First-principles data

| formula | space group | case | functional | remark | result |
|---|---|---|---|---|---|
| orthorhombic Hf0.5Zr0.5O2 slab between the (111) surfaces of two TiN electrodes | - | O atom (bonded to 2 Ti at 2.12 to 2.32 Å and 2 Zr at 2.13 to 2.17 Å; 2.9 Å from the defect's centre; 1.6 Å into the orthorhombic Hf0.5Zr0.5O2 from the electrode's outer plane that the polarization points towards) at Al on Ti's site (in the electrode's outer plane that the polarization points towards) in a stack | PBEsol ΔSCF on r²SCAN geometries | atoms' shifts narrowly missed their lab check; one small model of the interface; includes a wider rearrangement of the stack; atoms move off their sites; the stack's own moments are left out; the shift's zero is unsure by a few tenths of an eV | core-level O 1s binding-energy shift (relative to the mean line 3 to 5.5 Å from the metal in the orthorhombic Hf0.5Zr0.5O2 without the defect) -0.56 eV; initial-state part of the O 1s shift (relative to the mean line 3 to 5.5 Å from the metal in the orthorhombic Hf0.5Zr0.5O2 without the defect) -0.03 eV; final-state (screening) part of the O 1s shift (relative to the mean line 3 to 5.5 Å from the metal in the orthorhombic Hf0.5Zr0.5O2 without the defect) -0.53 eV |
| 4H-silicon carbide | P6_3mc, no. 186 | Au atom occupying a C lattice site, 4H phase, 1×10²⁰ cm⁻³ defects on C h sites, charge state +3, without free-carrier scattering | HSE06 (partly with r²SCAN force constants) + T-matrix and Boltzmann transport | the same calculation in r2SCAN missed its lab check on dopants that give free carriers; the defect's scattering is probably a little low; from a small supercell, whose images affect the defect strongly | mean phonon-defect scattering rate (2 THz) 510 ns⁻¹; mean phonon-defect scattering rate (3 THz) 31 ns⁻¹; mean phonon-defect scattering rate (4 THz) 20 ns⁻¹; mean phonon-defect scattering rate (6 THz) 37 ns⁻¹; mean phonon-defect scattering rate (8 THz) 120 ns⁻¹; mean phonon-defect scattering rate (12 THz) 140 ns⁻¹ |
| ZnF2(110) | - | reaction ZnCl* + F* + HCl(g) → ZnCl2* + HF(g) at a top Zn atom (originally bonded to 5 F), 1.65 nm² cell | ωB97M-V//r²SCAN+rVV10 | not checked against measurements; a state may be metastable | reaction energy of the ligand's uptake -0.27 eV |
| H2 adsorbed on the Ru(0001) surface with 2.5 preadsorbed acetylacetonate ligands per nm² | - | 1.59 nm² cell, acac: acetylacetonate | optB88-vdW//rev-vdW-DF2 | the same calculation in rev-vdW-DF2 missed its lab check on clean surfaces | adsorption energy (negative if bound) -0.46 eV |
| amorphous Si3N4 with 4.3 NH2 and 4.3 NH per nm² | - | tricarbonyl(2,3-dimethylbutadiene)ruthenium adsorbed on a full inhibitor layer of acetic acid (bound by AcOH + NH2* → C2H3O2* + NH3; 4.3 per nm²), 1.16 nm² cell | transition-state theory on ωB97M-V//r²SCAN+rVV10 | not checked against measurements; one patch of a glass that a learned potential made; the slab has a lower form; with estimated vibrations | Arrhenius activation energy of molecular desorption (250 °C) 0.69 eV; log10 of the rate constant of molecular desorption in s⁻¹ (150 °C) 10.3; log10 of the rate constant of molecular desorption in s⁻¹ (250 °C) 11.8; log10 of the rate constant of molecular desorption in s⁻¹ (350 °C) 12.9 |
| (55-1)/(117)[1-10] asymmetric tilt CSL boundary (Σ = 3) in B1-phase TiC | - | - | PBEsol | not checked against measurements | work of separation 4.07 J/m² |
| gaseous Ta(CF3)Cl4 | - | name: tetrachloro(trifluoromethyl)tantalum | binary-encounter-Bethe (BEB) theory on Hartree-Fock orbitals with an ωB97M-V threshold | not checked against measurements; Hartree-Fock's electronic state may differ from DFT's | total electron-impact ionization cross section at 12 eV 0.0854 Å²; total electron-impact ionization cross section at 15 eV 0.977 Å²; total electron-impact ionization cross section at 20 eV 4.71 Å²; total electron-impact ionization cross section at 30 eV 10.8 Å²; total electron-impact ionization cross section at 50 eV 16.6 Å²; total electron-impact ionization cross section at 70 eV 18.3 Å² |
| oxygen vacancy (V_O) close to the interface between amorphous Al2O3 and amorphous InGa3Zn2O8 | - | 1.2 Å into the amorphous Al2O3 from interface 1, total charge 0, reaction: the O vacancy + H2 → 2 H on its cations | RPBE | one path at one site in one model; not checked against measurements | energy of the initial state relative to the neutral site alone and H2 in the gas 1.03 eV; energy of the transition state relative to the neutral site alone and H2 in the gas 1.63 eV |
| H2O2(ads) → OOH(ads) + H(ads) on the Rh(111) surface | - | - | harmonic transition-state theory on RPBE//rev-vdW-DF2 | only an estimate, as no saddle converged; further bonds break past the saddle | log10 of the forward rate constant in s⁻¹ (200 °C) 6.5; log10 of the forward rate constant in s⁻¹ (300 °C) 7.4; log10 of the forward rate constant in s⁻¹ (400 °C) 8.1; log10 of the reaction probability per collision from the gas (300 °C) -7.6 |
| HfO2 | P21/c | cleavage on the (001) plane, baddeleyite structure, axes a < b < c, β = 100°, cut between atomic planes 0.21 Å apart, with O outermost on both sides, reconstructed in a cell of 5.11 × 10.36 Å | HSE06 on r²SCAN geometries | not checked against measurements | relaxed work of separation (both faces together, for the lowest structure found in r2SCAN) 3.03 J/m² |
| gaseous In(MeCp)Me | - | name: methyl(methylcyclopentadienyl)indium | binary-encounter-Bethe (BEB) theory on Hartree-Fock orbitals with an ωB97M-V threshold | not checked against measurements | total electron-impact ionization cross section at 8 eV 0.295 Å²; total electron-impact ionization cross section at 10 eV 1.37 Å²; total electron-impact ionization cross section at 12 eV 2.69 Å²; total electron-impact ionization cross section at 15 eV 4.66 Å²; total electron-impact ionization cross section at 20 eV 8.98 Å²; total electron-impact ionization cross section at 30 eV 15.1 Å² |
| non-crystalline In–Ga–Zn oxide with [In]:[Ga]:[Zn] = 1:2:1 | - | Ga atom (bonded to 5 O at 1.91 to 2.10 Å), quenched structure 1, no defects | HSE06 on r²SCAN geometries | such values missed their lab check; a learned potential made the glass | quadrupole coupling C_Q of ⁷¹Ga 23.3 MHz |
| Co3Si | P63/mmc | - | r²SCAN+rVV10//rev-vdW-DF2 | not checked against measurements | harmonic free energy of formation at 200 °C -0.171 eV/atom; harmonic free energy of formation at 300 °C -0.170 eV/atom; harmonic free energy of formation at 400 °C -0.170 eV/atom |
| clean surface of InGaZnO4 in the amorphous phase | - | surface In atom (bonded to 3 O, and to C of the adsorbate; 0.6 Å below the adsorbate-free surface's top heavy atom) beside reacted InEt3 (split into C4H10In (on O) and C2H5 (on In)), surface coverage 0.86 nm⁻² | r²SCAN on r²SCAN+rVV10 geometries | one small patch, and a learned potential made the glass; other products may be lower | Bader charge of In (ground state) 1.61 e; Bader charge of In (with the core hole, counting its charge) 2.01 e |
| P on the Sc site at the coincidence interface between Al3Sc(111) and O-terminated α-quartz SiO2(0001) | - | on the most open Sc position, 1 solute per 0.87 nm², 3:4 surface-cell ratio, 30° in-plane rotation, SiO2 under 1.7% and 1.7% strain | r2SCAN | not checked against measurements; an idealized interface, with no sites tried inside the SiO2; the partner has distorted; a lower structure may exist; the solute relaxes over 1 Å off that site | segregation energy from a substitutional site in bulk Al3Sc (negative if bound) -2.45 eV |
| amorphous In-Ga-Zn oxide (In:Ga:Zn = 1:3:2) | - | Zn atom (bonded to 5 O at 2.02 to 2.43 Å), defect-free, quenched sample 7 | r2SCAN | such values missed their lab check; a learned potential made the glass | quadrupole coupling C_Q of ⁶⁷Zn -15.8 MHz; field-gradient asymmetry η 0.39 |
| amorphous SiO2 with 4.1 OH per nm² | - | reaction [C2H2N3]* + Ru(EtCp)2 → EtCp* + [C2H2N3]Ru(EtCp) (Ru(EtCp)2 = bis(ethylcyclopentadienyl)ruthenium) at a full inhibitor layer of 1,2,4-triazole (bound by triazole + OH* → C2H2N3* + H2O; 3.4 per nm²), 1.45 nm² cell, gas at 10 Pa | transition-state theory on ωB97M-V//r²SCAN+rVV10 | not checked against measurements; a higher saddle may lie on the way; from a constrained structure, not a true saddle; one patch of a glass that a learned potential made; the by-product is still bonded; the slab has a lower form; with estimated vibrations | log10 of the reverse rate constant in s⁻¹ (250 °C) 0.8 |
| tetragonal germania | - | Si atom occupying a Ge lattice site, neutral defects, 1 × 10²⁰ cm⁻³, directionally averaged | PBEsol (partly with r²SCAN force constants) + T-matrix and Boltzmann transport | the same calculation in r2SCAN missed its lab check | lattice thermal conductivity at 300 K (with only the defect's mass change) 42.3 W/(m K); lattice thermal conductivity at 300 K (with only the defect's force-constant change) 43.4 W/(m K) |
| cubic GaP (gallium(III) phosphide) | F-43m, no. 216 | Sb on P's site at the coherent twin boundary on (111), rotational twin, charge state 0 | PBEsol on rescaled r²SCAN geometries (VASP) | not checked against measurements | segregation energy (on the site nearest the fault plane, negative if bound) -0.026 eV |
| Al(acac)I adsorbed on Al/Rh-terminated RhAl(110) | - | acac: acetylacetonate | r²SCAN+rVV10//rev-vdW-DF2 | the same calculation in rev-vdW-DF2 missed its lab check; a pose with a barely broken bond is lower; some starts fell apart, so it may be short-lived | formation energy (against Al(s), CH4(g), H2O(g), HI(g) and H2(g)) 0.62 eV |
| non-crystalline In–Ga–Zn oxide with [In]:[Ga]:[Zn] = 1:3:6 | - | Zn atom (neighbours O at 1.92, 2.03 and 2.06 Å; H at 1.70 Å; nearest metal Zn at 3.16 Å; 1.7 Å from the defect) at an O vacancy holding one H (charge 0; as H on metal; the missing O was bonded to 4 Zn; nearest metals Zn at 2.0 Å, Zn at 2.0 Å, Zn at 2.0 Å, Zn at 2.2 Å and Zn at 3.2 Å) | r2SCAN | a learned potential made the glass; it may ionize in a larger cell; this form is never the stable one in HSE06 | net s spin on the atom (in its PAW sphere) 0.007 electrons; net p spin on the atom (in its PAW sphere) 0.009 electrons; net d spin on the atom (in its PAW sphere) 0.004 electrons |
| clean copper (111) surface | - | reaction RuCp2 → C10H9Ru* + H* (by C-H scission; RuCp2 = bis(cyclopentadienyl)ruthenium) at a full inhibitor layer of ethanol (bound by EtOH → C2H5O* + ½ H2; 4.7 per nm²), 1.48 nm² periodic slab, gas held at 10 Pa | transition-state theory on r²SCAN+rVV10 | not checked against measurements; an unconfirmed saddle; assumes that the H is carried off; the inhibitors move aside, over an unknown barrier; with estimated vibrations | log10 of the net rate per site in s⁻¹, ignoring competing reactions (150 °C) -12.0; log10 of the net rate per site in s⁻¹, ignoring competing reactions (250 °C) -9.7; log10 of the net rate per site in s⁻¹, ignoring competing reactions (350 °C) -8.0 |
| amorphous SiOCN with 11% H (modelled as Si40O40N18C10H14) | - | reaction Si-N + NH3 → Si-NH2 + H-N of one molecule with one Si-N bond, at one 1.75 Å bond picked for a low transition state and for a low product, with the attacked Si bonded to 2 O and 2 N, and the leaving N to 3 Si at angles of 125° and 126° to the bond | transition-state theory on r²SCAN+rVV10 | not checked against measurements; the glass is a bond-switching model; no tunnelling or back reaction | log10 of the prefactor in s⁻¹ (including the zero-point term, 900 °C) 10.5 |
| gas-phase reaction NbCl5(AsH3) → NbCl5 + AsH3 | - | - | CCSD(T)//PBE0-D3(BJ) | not checked against measurements | bond dissociation enthalpy at 298 K 43.4 kJ/mol |
| isolated Li⁰–Ge⁰ atom pair | - | lowest-lying state found, central collision (b = 0), energy in the centre-of-mass frame | scalar-relativistic ωB97M-V | not checked against measurements | distance of closest approach (at 1000 eV) 0.2718 Å; distance of closest approach (at 3000 eV) 0.1616 Å |
| fluorinated β-Ga2O3 (010) surface with an F coverage of 11.6 nm⁻² | - | ligand transfer F* + SiHCl(CH3)2 → Cl* + SiHF(CH3)2, which hands Cl to a top Ga atom (originally bonded to 3 F and 2 O), surface area of 1.37 nm² per cell | ωB97M-V//r²SCAN+rVV10 | not checked against measurements; the surface is metastable, as it has a lower form | adsorption energy before reaction (negative if bound) -1.07 eV; reaction energy (from the separated reactants to the adsorbed products, before desorption) -0.63 eV |
| gas-phase reaction GaEt3(PMe3) → GaEt3 + PMe3 | - | - | PBE0-D3(BJ) | - | Ga-P distance to the leaving ligand in the reactant 2.501 Å; total Wiberg-Mayer bond order to the leaving ligand 0.59; relaxed force constant of the bond that breaks 60 N/m; Bader charge on the leaving ligand in the reactant 0.18 e; electronic dissociation energy to unrelaxed fragments 120 kJ/mol |
| pseudomorphic Ru film on the bare TiN(100) surface | - | - | PBEsol | the same calculation in r2SCAN+rVV10 missed its lab check on wetting | energy per atom to add monolayer 1 from the unstrained bulk metal (negative if it wets) 1.75 eV; energy per atom to add monolayer 2 from the unstrained bulk metal 0.08 eV; energy per atom to add monolayer 3 from the unstrained bulk metal 0.60 eV; change in surface energy from the first monolayer, against the bulk metal 3.14 J/m²; binding energy per atom of the first monolayer against free atoms (positive if bound) 6.02 eV |
| Al3Sc thermal ALD with alternating ScCl3 and Al(CH3)3 pulses, ScCl3 first, on Al3Sc(111) with mixed Al–Sc termination | - | doses: 10 Pa for 2 s then 100 Pa for 10 s, with 5 s purges | a mean-field microkinetic model on optB88-vdW//rev-vdW-DF2 (worse than guessing on published processes) | this model missed its lab check; saturation is unsure, as dense layers rebuild the surface; no growth of Al3Sc, with solid C favoured; that may be false, as this functional puts deposition too far uphill; not yet steady | net Al growth per cycle (100 °C) 0.00 atoms/nm²; net Sc growth per cycle (100 °C) 0.00 atoms/nm²; net Al growth per cycle (300 °C) 0.00 atoms/nm²; net Sc growth per cycle (300 °C) 0.00 atoms/nm² |
| antiperovskite Y3SnC | - | r2SCAN-relaxed structure | PBEsol | - | mean Fermi velocity 4.39 ×10⁵ m/s |
| clean NiSi(010) (Pnma setting, b the shortest axis) | - | surface Si atom (bonded to 4 Ni and Si, and to C of the adsorbate; 0.1 Å above the adsorbate-free surface's top heavy atom) beside intact adsorbed CF, surface coverage 0.89 nm⁻² | RPBE ΔSCF on r²SCAN+rVV10 geometries | its lab check passed, but had no case like this; the thin slab distorts; the surface is metastable, as it has a lower form; a bond of the surface opens | core-level Si 2p3/2 binding energy (from the Fermi level, calibrated to one measured line) 99.32 eV; core-level Si 2p3/2 binding-energy shift (relative to the substrate's own line) -0.35 eV |
| hydroxylated m-ZrO2(-111) with 4.5 bridging OH/nm² | - | reaction O-H* + Hf(OtBu)4 → O-Hf(OtBu)3* + tBuOH (Hf(OtBu)4 = tetrakis(tert-butoxo)hafnium), 1.33 nm² periodic slab, gas held at 10 Pa | transition-state theory on rev-vdW-DF2//r²SCAN+rVV10 | this method missed its lab check on sticking probabilities | log10 of the reverse rate constant in s⁻¹ (250 °C) 13.0; log10 of the reaction probability per collision (250 °C) 0.0 |